With LDA, we obtain for rhombohedral ordered Cd0.5Hg0.25Zn0.25S (#160) a volume of 23 Å³/atom.
Calculations on orthorhombic OsNO2F6 (#65) (at 6 GPa) with CHGNet 0.3.0+D3(BJ) (machine-learned potential) (remark: without LO-TO splitting) yield a highest zone-center phonon of 2388 cm-1.